Calculated properties

| Compound | Space group | System | Theory | Remark | Result |
|---|---|---|---|---|---|
| SrMg14FeSi8O32 | P-1 | - | r2SCAN+U | - | compression modulus 128 GPa |
| Pb7MnZr8O24 | Pm | - | DFT (PBEsol) | - | density 7.85 g/cm³; decomposition energy ΔE_d (compound minus competing phases) 69 meV/atom |
| Na3InBi2 | P2_1/c | - | r2SCAN+rVV10 | - | enthalpy of formation -0.42 eV per atom |
| Mg7Sc16CrO32 | P-43m | - | r2SCAN meta-GGA | the magnetic order is undecided | magnetic moment 0.07 Bohr magnetons per atom |
| MnW23N48 | C222 | - | r2SCAN meta-GGA | the magnetic order is undecided | largest local moment 0.73 μB; saturation magnetic polarisation J_s 0.01 T; energy gain of the FM state over the most stable alternative spin configuration 3 meV per magnetic atom |
| V2O3(OH)2 | C2/m | - | r2SCAN+rVV10 | - | compression modulus 81 GPa |
| Bi3SbS6 | P2_1/m | - | DD-r2SCANH with spin-orbit coupling | - | difference between the lowest direct and fundamental band gaps (E_dir − E_g) in DD-r2SCANH 0.08 eV |
| AgCuHgGeTe4 | I-4 | - | the study of doping limits (r2SCAN, against HSE06's band edges) | - | n-type doping limit (E_CBM − E_F) -0.168 eV; p-type dopability limit above the valence band edge 0.06 eV |
| Y2Co2Al(013) surface | Immm | - | r2SCAN meta-GGA | - | specific surface energy 1.36 J/m2 |
| Magnéli phase V6O11 | - | - | r2SCAN meta-GGA | - | magnetic moment 0.47 Bohr magnetons per atom |
| Sc2S | P4/nmm | - | r2SCAN+rVV10 | - | enthalpy of formation -1.42 eV per atom |
| TiTaSi(100) surface | Fddd | - | r2SCAN meta-GGA | - | work function Φ 4.30 eV |
| Ag3SnTe4 | I-42m | neutral Ag vacancy (V_Ag), silver-rich environment | r2SCAN+rVV10 | - | formation energy 0.74 eV |
| Zn15PtO16 | Cm | - | r2SCAN meta-GGA | - | modulus of rigidity 36 GPa; Young modulus 99 GPa |
| Y5InTe4 | I4/m | - | r2SCAN+rVV10 | - | compression modulus 63 GPa |
| Co3Ir7 | C2/m | - | r2SCAN meta-GGA | - | density 18.92 g/cm³; decomposition energy ΔE_d (compound minus competing phases) 41 meV/atom; cohesive energy 6.36 eV per atom; total density of states (TDOS) at E_F 1.01 per eV per atom |